Compound, Symmetry, Case, Theory, Remark, Work function Φ [eV]
(111)-oriented cubic Ti6Ga2O surface, #225, 9.3 Å thick layer, DFT-HSE06, -, 4.4
(100)-oriented tetragonal Co2Zn2Ga surface, #127, 8.8 Å thick layer, DFT-PBEsol, -, 4.4
(0001)-oriented rhombohedral MnPt3Sb8 surface, #148, 3.7 Å thick layer, DFT-PBEsol, not the ground state; doubtful, 4.4
Co3Al2B2, Cmmm, "(100) surface, 7.3 Å film", DFT-r2SCAN, doubtful: the cell's symmetry or starting geometry may have kept it from a lower structure, 4.7